{"compound": "H9KNaRe", "space_group": "Pnma", "method": "DFT (r2SCAN)", "electron DOS mass mde [m_0]": 6.1, "NC (300 K) [cm^-3]": 3.8e+20, "energy offset of the second conduction band from the first [eV]": 0.00, "hole effective mass [m_0]": 13, "mh* (DOS) [m_0]": 26, "effective DOS Nv (T = 300 K) [cm^-3]": 3.3e+21}
{"compound": "BrCeCl4Na", "space_group": "C2/m", "method": "r²SCAN+rVV10", "EFG Vzz (Na) [×10²¹ V/m²]": 0.71, "asymmetry parameter of the electric field gradient at Na": 0.07, "magnitude of e²qQ/h at the Na site [MHz]": 1.79, "highest-frequency Na NQR line [MHz]": 0.894, "EFG Vzz (Ce) [×10²¹ V/m²]": 12.4, "asymmetry parameter of the electric field gradient at Ce": 0.69}
{"compound": "F8Rb2Xe", "space_group": "Imm2", "method": "DFT (r2SCAN)", "me*[100] [m_0]": 2.2, "me* along b [m_0]": 11}
{"compound": "K3Ca2USe6", "space_group": "C2/m", "method": "r²SCAN+rVV10", "formation energy [eV/atom]": -1.81}
{"compound": "H5K3Mg", "space_group": "I4/mcm", "method": "r²SCAN + spin-orbit coupling", "VB spin splitting [meV]": 0.00, "k-linear spin-splitting coefficient of the valence band [eV Å]": 0.00, "conduction band spin-splitting energy [meV]": 0.00, "spin-splitting parameter α of the conduction band [eV Å]": 0.00}
{"compound": "Ra2SrS3", "space_group": "P-3m1", "method": "r²SCAN+rVV10", "volume [A^3/atom]": 32.7}
{"compound": "FeNb2Pd", "space_group": "P4/mmm", "method": "r²SCAN + spin-orbit coupling", "orbital magnetic moment of niobium with spins along c [μB]": -0.003, "orbital magnetic moment of iron with spins along c [μB]": 0.041, "orbital magnetic moment of palladium with spins along c [μB]": -0.001, "local orbital moment on Nb for spin quantisation along the a axis [μB]": -0.003, "local orbital moment on Fe for spin quantisation along the a axis [μB]": 0.038, "local orbital moment on Pd for spin quantisation along the a axis [μB]": 0.007}
{"compound": "HINpTe", "space_group": "R3m", "system": "237Np Mössbauer resonance", "method": "r²SCAN+rVV10", "Np isomer shift δ (vs. NpAl2) [mm/s]": 10}